A Cl dopant on an As site in Al<sub>2</sub>SbAs (P-4m2) (an ordered alloy) was studied in DD-RSH-CAM, where its distance from the Cl atom to its nearest neighbour, Al (charge +2) equals 2.41 Å, its displacement of the Cl atom from the lattice site (charge +2) equals 0.39 Å, its distance from the Cl atom to its nearest neighbour, Al (charge 0) equals 2.36 Å and its displacement of the Cl atom from the lattice site (charge 0) equals 1.11 Å.
Within r2SCAN, Cl on Sb's site in Al8SbAs7 (F-43m) (an ordered alloy) is found to have a distance from the Cl atom to its nearest neighbour, Al (charge +1) of 2.52 Å, a displacement of the Cl atom from the lattice site (charge +1) of 0.20 Å, a distance from the Cl atom to its nearest neighbour, Al (charge 0) of 2.52 Å and a displacement of the Cl atom from the lattice site (charge 0) of 0.24 Å.